| Compound | Case | Functional | Remark | Binding energy per atom against isolated adatoms (positive if bound) [eV] | Energy to detach one atom as an isolated adatom [eV] | Energy per atom relative to the bulk metal [eV] | Binding energy per atom against free atoms (positive if bound) [eV] |
|---|---|---|---|---|---|---|---|
| cluster of 2 Ag atoms on TiN(111) where the next N layer is replaced in full by O | lowest form found, unreacted with the surface | RPBE | the same calculation in r2SCAN+rVV10 missed its lab check; a cluster changed between flat and heaped in this method; an idealized termination | 0.34 | 0.68 | 1.14 | 0.87 |